First-principles data

Sn2PbS2Se (space group #63) by HSE06 (remark: doubtful: it includes the strain energy of another functional's geometry) => ΔH_mix relative to Pb3S2Se (I4/mmm) and Sn3S2Se (I4/mmm) 0.469 meV atom⁻¹